Calculated properties

wurtzite gallium nitride [P63mc], tungsten-on-gallium substitution, charge +1, spin 1, about C3v symmetry, nucleus: Ga with 4 N at 1.94 to 1.98 Å, 3.28 Å from the atom with the most spin, mean of 3 alike | DD-PBE0 on HSE06 geometries (remark: the isotropic part lacks core polarization) | isotropic ⁶⁹Ga hyperfine coupling a: 45.3 MHz | axial ⁶⁹Ga hyperfine coupling b (A∥ = a + 2b): 2.43 MHz